compound & system & functional & remark & result \\
\hline
gaseous La(iPrCp)2 & name: bis(isopropylcyclopentadienyl)lanthanum & ωB97M-V//ωB97X-D3(BJ) & a ground state's spin is unsure; spin-contaminated & La 6s weight in the excess-electron MO of the relaxed anion 49 %; La 5d weight in the excess-electron MO of the relaxed anion 18 %; C 2p weight in the excess-electron MO of the relaxed anion 4 %; share of the attached electron's orbital in the relaxed anion not accounted for by the isolated atoms' occupied shells 28 %; r.m.s. radius of the attached electron's orbital in the geometry-optimised anion 3.5 Å \\
gaseous LaO(OH) & name: hydroxooxolanthanum & ωB97M-V//ωB97X-D3(BJ) & - & La 6s weight in the excess-electron MO of the relaxed anion 58 %; La 5d weight in the excess-electron MO of the relaxed anion 5 %; share of the attached electron's orbital in the relaxed anion not accounted for by the isolated atoms' occupied shells 35 %; r.m.s. radius of the attached electron's orbital in the geometry-optimised anion 3.4 Å \\
gaseous LaOCl & name: chlorooxolanthanum & ωB97M-V//ωB97X-D3(BJ) & - & La 6s weight in the excess-electron MO of the relaxed anion 61 %; La 5d weight in the excess-electron MO of the relaxed anion 7 %; share of the attached electron's orbital in the relaxed anion not accounted for by the isolated atoms' occupied shells 29 %; r.m.s. radius of the attached electron's orbital in the geometry-optimised anion 3.0 Å \\